{"formula": "Ba-doped rutile TiO₂ with 1 Ba replacing Ti and 1 O vacancy per 16 formula units", "case": "lowest arrangement found, stress-free, space group P1, the ideal rutile cell's axes a ≤ b", "xc": "r2SCAN+rVV10", "remark": "this method missed its lab check; the rutile cell is partly reconstructed; the rutile cell can't hold a distortion that may lower it; the cell is polar, so this may be a frozen ferroelectric's response; undoped rutile TiO2 comes out much too soft", "ω_soft (E ∥ a) [1/cm]": 164, "frequency of the b-polarised soft phonon [1/cm]": 194, "frequency of the c-polarised soft phonon [1/cm]": 211, "relative contribution of the soft mode to the lattice dielectric constant along a": 0.12, "proportion of the ionic dielectric response along b arising from the soft phonon": 0.09, "relative contribution of the soft mode to the lattice dielectric constant along c": 0.09}
{"formula": "amorphous In-Ga-Zn-O (In:Ga:Zn = 1:3:2)", "case": "Ga atom (bonded to 4 O; 3.19 Å from the defect) at an O vacancy (charge +2; the missing O was bonded to 1 In and 2 Ga; nearest metals Ga at 2.3 Å, In at 2.3 Å, Ga at 2.8 Å, Ga at 3.2 Å and Ga at 3.2 Å)", "xc": "r2SCAN", "remark": "such values missed their lab check; a learned potential made the glass", "⁷¹Ga quadrupolar coupling constant C_Q [MHz]": 17.3, "η (EFG)": 0.18}
{"formula": "first intermediate in the cleavage of the Si–Ge bond of the SiGe cluster model SiH(SiH₃)₂-GeH₃ by HF in aqueous solution", "case": "3 further explicit waters, etchant at 1 mol/L, associative path; at this point: adduct", "xc": "ωB97M-V/SMD//B3LYP-D4", "Wiberg bond index (WBI) for the Si-Ge bond to the departing group": 0.71, "q_IAO(central Si) [e]": 0.41, "intrinsic atomic orbital (IAO) charge of the departing germanium [e]": -0.03, "Si-F WBO (newly formed bond)": 0.29}
{"formula": "pristine molybdenum (110) substrate", "case": "C atom (in C2H5S; bonded to 3 H and C) of the adsorbed product of the step EtSH → SEt* + H* (EtSH dissociates at a bond to H), coverage 0.89 per nm²", "xc": "RPBE ΔSCF on r2SCAN+rVV10 geometries", "remark": "its lab check passed, but had no case like this; the product may have lower forms", "Fermi-referenced C 1s XPS binding energy calibrated to a single measured peak [eV]": 285.19}
{"formula": "YNiP", "sg": "P6₃/mmc", "xc": "r2SCAN", "unit-cell parameter a [angstrom]": 3.869, "cell length c [angstrom]": 15.597}
{"formula": "breaking of the germanium–germanium bond in GeH₂(GeH₃)-GeH₃ (a molecular model of germanium) by NH₃-assisted reaction with liquid water", "case": "3 further explicit waters, etchant at 1 mol/L, direct path with no adduct", "xc": "LC-ωPBE-D3(BJ)/SMD//B3LYP-D4", "remark": "this method missed its lab check; the change with temperature is unreliable; ωB97M-V's barriers for Ge and SiGe are far above those from measured etch rates", "lg(k/s⁻¹) per bond from Eyring theory at 80 °C and c(etchant) = 1 mol/L": -10.2}
{"formula": "a-InGaZnO₄ model prepared by cooling at 270 K/ps", "case": "O atom (neighbours Ga at 1.81 Å (which has 4 O), Ga at 1.82 Å (4 O), Zn at 2.00 Å (4 O); 2.37 Å from the defect) at an O vacancy (charge +2; the missing O was bonded to 1 In, 1 Ga and 1 Zn; nearest metals Zn at 2.0 Å, In at 2.3 Å, Ga at 2.5 Å, Zn at 3.1 Å and In at 3.3 Å), 1 eV broadening, energy scale calibrated to ZnO's measured peak", "xc": "r2SCAN with a full core hole", "remark": "such values missed their lab check; a learned potential made the glass", "rising-edge energy at 0.25 Mb in the O K-edge absorption spectrum [eV]": 532.56, "E_centroid (O K-edge XAS, 528–548 eV) [eV]": 538.84, "O K-edge NEXAFS peak position (1st of 2) [eV]": 535.1, "energy of the 2nd of 2 peaks in the O K-edge XANES [eV]": 541.5}
{"formula": "interstitial H near the interface of Si3N4 on the polar faces of GaN", "case": "5.4 Å into the GaN from interface 2, the N face, (000-1), of GaN against Si3N4, bonded to 1 Ga + 1 N at charge +1, bonded to 3 Ga at charge -1", "xc": "HSE06", "remark": "one site in one model; a metastable level; the H stays a proton, with its electrons on the stack's own atoms; this method missed its lab check", "Et − Ev (0/-1), GaN [eV]": 1.96, "(0/-1) charge transition level below the CBM of GaN [eV]": 1.25, "Et − Ev (0/-1), a-Si₃N₄ [eV]": 1.71, "trap level (0/-1) below EC of a-Si₃N₄ [eV]": 2.74}
{"formula": "RuCp2 adsorbed on Ru(0001) precovered with 1.9 (Cp) per nm²", "case": "1.59 nm² cell", "xc": "RPBE//rev-vdW-DF2", "remark": "the same calculation in rev-vdW-DF2 missed its lab check on clean surfaces", "adsorption energy (negative values indicate binding) [eV]": 0.36}
{"formula": "single H trapped at an O vacancy in amorphous In–Zn–O with an In:Zn cation ratio of 1:2", "case": "mean over sites", "xc": "HSE06", "remark": "a learned potential made the glass; not checked against measurements; in r2SCAN it would probably ionise first at some sites", "lowest elementary-step barrier for H leaving a metal to become a hydroxyl, charge +1 [eV]": 1.30, "easiest single-hop barrier for hydrogen migration among the metal cations, charge state +1 [eV]": 1.64}
{"formula": "Cl at the coincidence interface of Mo(110) with N-terminated wurtzite AlN(000-1)", "case": "most stable site, one solute atom per 0.84 nm², matched at 6:5 surface cells, rotated by 19.5°, AlN strained by 1.4% and -0.6%", "xc": "r2SCAN", "remark": "an idealized interface, with no sites tried inside the AlN", "nearest Mo neighbor distance of the Cl solute [angstrom]": 2.45, "nearest N neighbor distance of the Cl solute [angstrom]": 2.79, "nearest Al neighbor distance of the Cl solute [angstrom]": 2.82, "Bader partial charge of the Cl impurity atom [e]": -0.78, "site volume of the Cl solute from Voronoi tessellation [Å3]": 15.1}
{"formula": "4H-SiC", "sg": "P63mc", "case": "Ni on Si's site, 4H polytype, hexagonal (h) Si site, charge -1, 3 unpaired electrons, no free-carrier scattering, averaged over directions", "xc": "PBEsol (partly with r2SCAN force constants) + T-matrix and Boltzmann transport", "remark": "the same calculation in r2SCAN missed its lab check on dopants that give free carriers; the defect's scattering is probably a little low; leaves out scattering by the defect's spin or reorientation; from a small supercell, whose images affect the defect strongly", "lattice thermal conductivity at room temperature for a defect concentration of 1 × 10¹⁷ cm⁻³ [W/mK]": 424, "κL at room temperature with 1 × 10¹⁸ defects/cm³ [W/mK]": 412, "lattice thermal conductivity at room temperature for a defect concentration of 1 × 10¹⁹ cm⁻³ [W/mK]": 345, "phononic thermal conductivity at room temperature with 1 × 10²⁰ defects per cubic centimeter [W/mK]": 205, "phonon heat conductivity for 1 × 10²¹ defects per cubic centimeter at room temperature [W/mK]": 94.7}
{"formula": "an isolated pair of neutral Ag and Sb atoms", "case": "lowest electronic state found, classical scattering by the repulsive part of the potential, by centre-of-mass energy", "xc": "scalar-relativistic PBE0", "remark": "not checked against measurements", "diffusion cross-section Q⁽¹⁾ at E = 100 eV [Å²]": 5.39, "diffusion cross-section Q⁽¹⁾ at E = 300 eV [Å²]": 3.54, "diffusion cross-section Q⁽¹⁾ at E = 1000 eV [Å²]": 1.98, "diffusion cross-section Q⁽¹⁾ at E = 3000 eV [Å²]": 1.08}
{"formula": "Ir(cyclo[CCHCHCHCH])(cod) adsorbed on Ir(111)", "case": "cod: 1,5-cyclooctadiene", "xc": "r2SCAN+rVV10//rev-vdW-DF2", "remark": "the same calculation in rev-vdW-DF2 missed its lab check", "formation energy with Ir(s), CH₄(g) and H₂(g) as reference states [eV]": 11.97}
{"formula": "zinc-blende GeSi", "sg": "F-43m", "case": "Au on Si's site, ordered model, charge -1, no free-carrier scattering, 1e20 defects/cm³, 300 K, relaxation-time approximation", "xc": "r2SCAN + T-matrix and Boltzmann transport", "remark": "this method missed its lab check on dopants that give free carriers; rough, as its electronic state depends on the k-points; the real, disordered material conducts heat much less well; sensitive to a small gap between the defect's levels", "frequency up to which the spectral thermal conductivity integrates to 50% of κ_lat [THz]": 2.3, "phonon mean-free-path threshold below which 50% of heat conduction occurs [nm]": 72}
{"formula": "TS3 for Ga–P cleavage by HF in the GaP cluster model Ga(OH)₂(H₂O)-PH₂ in aqueous solution", "case": "6 further explicit waters, etchant at 1 mol/L, a path on which the metal first binds the new group; at this point: Ga-P breaks", "xc": "B3LYP-D4/C-PCM", "Ga–P(leaving group) distance [angstrom]": 3.003, "magnitude of the imaginary wavenumber [1/cm]": 59}
{"formula": "gas-phase dissociation AlH(NEtMe) → Al(NEtMe) + H", "xc": "B2GP-PLYP-D3(BJ)//ωB97X-D3(BJ)", "remark": "not checked against measurements", "dissociation energy at 0 K [eV]": 1.73}
{"formula": "NH3 adsorbed on hydroxylated monoclinic HfO2(-111), with 2.3 terminal OH, 2.3 bridging OH and 2.3 H2O per nm²", "case": "coverage 0.76 per nm², intact", "xc": "r2SCAN+rVV10", "min. d(N–Hf), adsorbate N to surface Hf [angstrom]": 2.37, "maximum change in N–H bond length upon adsorption [angstrom]": 0.005}
{"formula": "Si(110) with H termination away from the reaction site", "case": "reaction SnH4(g) → SnH3* + H* (dissociative adsorption) at two bonded surface atoms (bare Si and bare Si), 1.25 nm² cell", "xc": "transition-state theory on HSE06-D3(BJ)//r2SCAN+rVV10 with a CCSD(T) cluster correction", "remark": "r2SCAN+rVV10 missed its lab check on barriers", "common logarithm of the barrier-crossing frequency per free site, in s⁻¹, from the gas at 1 Torr and 600 °C": 4.3, "common logarithm of the barrier-crossing frequency per free site, in s⁻¹, from the gas at 1 Torr and 800 °C": 4.0, "common logarithm of the barrier-crossing frequency per free site, in s⁻¹, from the gas at 1 Torr and 1000 °C": 3.8, "log10 of the rate coefficient in s⁻¹ for crossing the barrier out of the adsorbed state at 400 °C": 11.2, "log10 of the rate coefficient in s⁻¹ for crossing the barrier out of the adsorbed state at 600 °C": 11.4, "log10 of the rate coefficient in s⁻¹ for crossing the barrier out of the adsorbed state at 800 °C": 11.5}
{"formula": "scandium-doped wurtzite GaN (8.33% of cation sites)", "case": "(0001) film at +3% biaxial strain, one quasi-random Ga44Sc4N48 cell, single domain", "xc": "r2SCAN", "remark": "not checked against measurements", "stress-form piezoelectric constant (e33) [C/m²]": 1.44, "stress-form piezoelectric constant (e31) [C/m²]": -0.17, "stress-form piezoelectric constant (e15) [C/m²]": -0.11, "e31,f [C/m²]": -0.62}
{"formula": "wurtzite GaN", "sg": "P63mc", "case": "Rh on Ga's site, charge +2", "xc": "PBEsol", "remark": "from a small supercell, whose images affect the defect strongly", "smallest eigenvalue of the on-site force-constant matrix of Rh [eV/Å²]": 18.2, "on-site force constant of Rh along the intermediate principal axis [eV/Å²]": 20.4, "on-site force constant of Rh along the stiffest direction [eV/Å²]": 20.4}
{"formula": "CO adsorbed on Co/Si-terminated CoSi(100)", "xc": "detailed balance with unit sticking on RPBE//rev-vdW-DF2", "remark": "the same calculation in rev-vdW-DF2 missed its lab check on binding energies", "desorption rate constant at 200 °C, log10(k/s⁻¹)": -1.7, "desorption rate constant at 300 °C, log10(k/s⁻¹)": 1.3, "desorption rate constant at 400 °C, log10(k/s⁻¹)": 3.4}
{"formula": "aqueous conversion of [In(C3H2O4)2(H2O)2]⁻ (octahedral, singlet, ligand bound by 4 carboxyl O) to [In(C3H2O4)2(H2O)3]⁻ (octahedral, singlet, ligand bound by 3 carboxyl O)", "case": "balanced by liquid water; ligand, in any protonation state: malonate", "xc": "r2SCAN-D4/SMD//B3LYP-D4 with no outer waters", "remark": "not checked against measurements; a structure keeps a stray imaginary mode", "standard-state Gibbs free energy change (25 °C) [kJ mol⁻¹]": 17.2}
{"formula": "amorphous form of Ga₂O₃", "case": "O atom (bonded to 3 Ga at 1.84 to 1.94 Å) (the lower in coupling of 2 such), defect-free, quenched sample 4", "xc": "r2SCAN", "remark": "such values missed their lab check; a learned potential made the glass", "¹⁷O quadrupole coupling constant (C_Q) [MHz]": 5.68, "η (EFG)": 0.60}